| Compound | Symmetry | Case | Method | Remark | Isotropic ⁷³Ge hyperfine constant [MHz] | ⁷³Ge axial hyperfine parameter b (defined by A∥ = a + 2b) [MHz] |
|---|---|---|---|---|---|---|
| rutile germanium(IV) oxide | P42/mnm | defect pair of N on the O site and a vacant O site, charge 0, spin 1/2, about C2v symmetry, nucleus: Ge with 1 N at 1.88 Å and 5 O at 1.90 to 1.98 Å, 6.25 Å from the atom with the most spin | r²SCAN on HSE06 geometries | this charge is never the stable one; the isotropic part lacks core polarization | -67.2 | -1.51 |
| alpha-germanium | - | defect pair of P at a substitutional site and a monovacancy, at the measured lattice, charge 0, spin 1/2, about Cs symmetry, nucleus: Ge with 4 Ge at 2.44 to 2.49 Å, 5.86 Å from the atom with the most spin, mean of 2 alike | DD-PBE0 on HSE06 geometries | probably depends on the cell's size; sensitive to the k-mesh; rough, as it's sensitive to the k-mesh; the isotropic part lacks core polarization | -8.28 | -2.08 |
| wurtzite aluminium nitride | P63mc | defect pair of Ge on the Al site and O on the N site, charge +1, spin 1/2, about Cs symmetry, nucleus: Ge with 3 N at 1.89 to 1.90 Å, part of the defect and with the most spin | DD-PBE0 on HSE06 geometries | this charge is never the stable one; the isotropic part lacks core polarization | -557 | -21.6 |
| zincblende SiGe | - | Mn on the Si site, an ordered alloy, charge -1, spin 2, about Cs symmetry, nucleus: Ge with 3 Si at 2.36 to 2.40 Å and 1 Mn at 2.47 Å, 2.47 Å from the atom with the most spin, mean of 2 alike | PBEsol on HSE06 geometries | may be spin-contaminated; the isotropic part lacks core polarization | 6.67 | 0.34 |